First-principles data

formula	case	theory	shortest O-H···S hydrogen bond length, from surface H to acceptor S [Å]	largest-magnitude change in S-S bond length on adsorption (signed) [Å]
Me2S2 adsorbed on α-cristobalite SiO2(101) with 4.9 single silanols per nm²	molecular adsorbate, areal density 0.61 nm⁻²	r2SCAN+rVV10	2.24	0.016